First-principles data

[r2SCAN on r2SCAN+rVV10 geometries] substrate-free Hf0.5Zr0.5O2 film with a thickness of 12 cation layers, cut parallel to the (011) plane of the polar Pca21 crystal, polar axis: c, ordering: alternate Hf and Zr planes, adsorbates: none (remark: not checked against measurements; it may have no barrier to the lower form; only metastable): ΔE_vac (P+ surface minus P− surface) = -2.99 eV